DFT results

Ti2CN in I41/amd, Sc migration by the vacancy mechanism, an ordered alloy, on Ti's site, paired with a vacancy of Ti by RPBE on r²SCAN geometries (remark: not checked against measurements) → solute–vacancy binding energy (positive = attractive) 0.00 eV
Si<sub>2</sub>Zr in Cmcm, #63, Bi diffusion by exchange with a vacancy, on Si's site, paired with a vacancy of Si, axes c < a < b by PBEsol on r²SCAN geometries (remark: not checked against measurements) → solute–vacancy binding energy (positive = attractive) 0.44 eV